DFT results

Mo substituting for Ga in delafossite CuGaO2 [R-3m] (25% Mo) was studied in AM05, where its total spin moment per cell equals 3 Bohr magnetons and its largest single-site spin moment (m_max) equals 2.341 Bohr magnetons. Within DFT-LDA, V_As^{×} (next to 3 Pd and 6 Y) in PdYAs [P31m, trigonal] (27-atom supercell) (remark: doubtful) is found to have a total spin moment per cell of 0.000 Bohr magnetons and a largest single-site spin moment (m_max) of 0.000 Bohr magnetons. Within r2SCAN meta-GGA, a neutral Ag-on-Co antisite in TaCo4Ag [F-43m] (24-atom cell) (remark: doubtful) is found to have a total spin moment per cell of 20.91 Bohr magnetons. Cs_i^{×} in CuCsSe [Cmcm, orthorhombic] (36-atom supercell) was studied in DFT (PBEsol) (remark: doubtful), where its total spin moment per cell equals 0.238 Bohr magnetons and its largest single-site spin moment (m_max) equals 0.006 Bohr magnetons. Within vdW-DF-cx, Mn_Pb in pyrite-type lead dioxide [Pa-3, cubic] (substitution level 1/8) is found to have a total spin moment per cell of 2.969 Bohr magnetons and a largest single-site spin moment (m_max) of 2.680 Bohr magnetons. Within r2SCAN+rVV10, a neutral O interstitial in FeAs2O [Pmc21] (32-atom cell) is found to have a total spin moment per cell of 0.000 Bohr magnetons and a largest single-site spin moment (m_max) of 3.317 Bohr magnetons. As substituting for S (next to 1 Ag, 2 Cr and 1 Ti) in AgCrTiS4 [I212121] (1 in 16) was studied in mBEEF (remark: doubtful: the moment doesn't fit the electron count, so bands are partly filled on this k-mesh), where its total spin moment per cell equals 11.62 Bohr magnetons and its largest single-site spin moment (m_max) equals 2.993 Bohr magnetons. Within DFT (PBEsol), I_S (3-fold site) in Cr2Ag2SiS6 [C2/m, monoclinic] (substitution level 1/18) (remark: not the ground state) is found to have a total spin moment per cell of 17 Bohr magnetons and a largest single-site spin moment (m_max) of 2.590 Bohr magnetons.